First-principles data

Q: What does r2SCAN+SOC give for WGe$_2$ (I4/mmm, no. 139) (ε$_{biax}$ = +2.4% in the (110) plane)?
A: The density of states within about 0.2 eV of the Fermi energy is 0.268 states/eV per atom, the Fermi-surface average of v$_F$ is 4.438 10⁵ m/s, the strain-induced change in total energy is 23.47 meV per atom and the average of the two in-plane principal stresses (tension taken as positive) is 9.713 GPa.

Q: What does DFT-LDA give for MgMoN$_2$ (P6$_3$/mmc, no. 194) (uniaxial strain ∥ [11$\bar{2}$0]: -0.5%)?
A: The calculated E$_g$ (direct) is 1.611 eV.

Q: What does HSE give for LaNiSb (P6$_3$/mmc, no. 194)?
A: The density of states within about 0.4 eV of the Fermi energy is 0.339 states/eV per atom.

Q: What does HSE give for Sc$_2$PdSb$_3$ (P$\bar{4}$m2, no. 115) (ε$_{biax}$ = -0.75% in the (001) plane)?
A: The calculated electronic band gap is 0.00 eV.

Q: What does SOGGA give for MgHg4SeTe4 (Imm2)?
A: The V/N is 32.8 Å3/atom.

Q: What does r2SCAN+rVV10 give for WVRe$_2$Te$_8$ (Imm2, no. 44)?
A: The V/N is 25.7 Å3/atom.

Q: What does HSE06+D3(BJ) give for CFN (Pmmn, no. 59)?
A: The calculated E$_g$ (direct) is 7.120 eV.

Task: estimate the PET-OMat-S+D3(BJ) (machine-learned potential) result for ScBi2SeS3Cl (Cm) (+0.75% biaxial strain in the (001) plane) (remark: doubtful: it relaxed to a cell whose proportions differ from the given one's by over 8%).
Answer: V/N 23.3 Å3/atom